DFT results

- Ti(NH3)Br4 adsorbed on N/Ti-terminated TiN(100): optB88-vdW//rev-vdW-DF2 (remark: the same calculation in rev-vdW-DF2 missed its lab check) formation energy taking Ti(s), HBr(g), NH3(g) and H2(g) as the reference states -10.04 eV
- fluorine interstitial in low-density a-InGaZnO4 with a density of 5.24 g cm⁻³, mean over sites, Fermi level at the conduction band minimum, against ½F2: r2SCAN (remark: a learned potential made the glass; not checked against measurements) defect formation energy E^f[X^q] for q = -1 -3.29 eV
- V_Si near the Si4O5N2/Si(001) interface, 5.0 Å into the Si from interface 2, at a site bonded to 4 Si, Fermi level at the VBM of Si, against Si: r2SCAN (remark: one site in one model; the carrier is trapped on other atoms nearby; not checked against measurements) E^f (q = -2) 4.19 eV
- SiOC(CF3)(CHC(CF3)(O)) adsorbed on Ru(0001): optB88-vdW//rev-vdW-DF2 (remark: the same calculation in rev-vdW-DF2 missed its lab check) formation energy w.r.t. H2O(g), CH4(g), SiH4(g), HF(g) and H2(g) 6.24 eV
- CNH adsorbed on W(110): r²SCAN+rVV10//rev-vdW-DF2 (remark: the same calculation in rev-vdW-DF2 missed its lab check) formation energy (gas-phase references: CH4, NH3, H2) 0.32 eV
- substitutional nitrogen impurity (N_O) in amorphous In-Ga-Zn-O of composition In:Ga:Zn = 4:2:3, at an O site originally bonded to Ga at 1.82 Å, Zn at 1.97 Å, Zn at 2.02 Å, In at 2.26 Å, Fermi level at the conduction band minimum, against ½N2 and ½O2: DD-PBE0 (remark: a learned potential made the glass; not checked against measurements, and a related check on crystals missed; one site in one model) defect formation energy E^f[X^q] for q = +1 6.35 eV, defect formation energy E^f[X^q] for q = -1 3.79 eV
- CH2C(C)OH adsorbed on the Rh (211) facet: r²SCAN+rVV10//rev-vdW-DF2 (remark: the same calculation in rev-vdW-DF2 missed its lab check; the slab's lower magnetic state isn't used) formation energy (gas-phase references: CH4, H2O, H2) 2.79 eV
- TiI2/C54-TiSi2(111) (Si-terminated): RPBE//rev-vdW-DF2 (remark: the same calculation in rev-vdW-DF2 missed its lab check) formation energy, ΔE_form, using solid Ti, HI gas and H2 gas as references -3.11 eV
- an interstitial N2 molecule in amorphous In-Ga-Zn oxide (In:Ga:Zn = 1:1:2), at a site beside a void where it rests at charge 0 as an N2 molecule, with N bonded to no metal, and N bonded to no metal, Fermi level at the conduction band minimum, against N2 gas: DD-PBE0 (remark: a learned potential made the glass; not checked against measurements; without dispersion; one site in one model) defect formation energy E^f[X^q] for q = 0 1.10 eV
- CHCHC(CHC)CHC adsorbed on Ni(111): rev-vdW-DF2 (remark: this method missed its lab check) formation energy ΔEf with respect to gaseous CH4 and H2 8.04 eV
- Cl_O in amorphous Ga-Zn oxide (Ga:Zn = 5:1), at an O site originally bonded to Ga at 1.83 Å, Ga at 1.84 Å, Ga at 1.92 Å, Fermi level at the conduction band minimum, against ½Cl2 and ½O2: r2SCAN (remark: a learned potential made the glass; not checked against measurements; one site in one model; the ion has left its site, so it's more like an interstitial near a neutral vacancy) defect formation energy E^f[X^q] for q = -1 4.32 eV
- CH2CH adsorbed on the Cu (111) facet: optB88-vdW//rev-vdW-DF2 (remark: the same calculation in rev-vdW-DF2 missed its lab check) formation energy ΔEf with respect to gaseous CH4 and H2 2.80 eV
- MoO2(CH3)Br adsorbed on Mo(321): r²SCAN+rVV10//rev-vdW-DF2 (remark: the same calculation in rev-vdW-DF2 missed its lab check; some starts fell apart, so it may be short-lived) formation energy with Mo(s), HBr(g), CH4(g), H2O(g) and H2(g) as reference species -5.17 eV
- Cl interstitial in amorphous In-Ga-Zn-O (In:Ga:Zn = 1:2:1), at a site where it rests at charge -1 as a chloride ion, with Cl bonded to Zn at 2.27 Å, Zn at 2.67 Å, Fermi level at the conduction band minimum, against ½Cl2: r2SCAN (remark: a learned potential made the glass; not checked against measurements; one site in one model) defect formation energy E^f[X^q] for q = -1 -0.69 eV
- CHCHCHCC adsorbed at the (011) face of PtSi with Si termination (axis convention b < a < c): rev-vdW-DF2 (remark: this method missed its lab check; the surface itself rearranges) formation energy ΔEf with respect to gaseous CH4 and H2 6.84 eV
- CH adsorbed on the Si-terminated TiSi(210) surface (b < c < a): r²SCAN+rVV10//rev-vdW-DF2 (remark: the same calculation in rev-vdW-DF2 missed its lab check) formation energy ΔEf with respect to gaseous CH4 and H2 1.28 eV